Computed values

Bi1 Np1 O4 in No. 123 was studied in r²SCAN, where its average volume per atom equals 13 Å3/atom.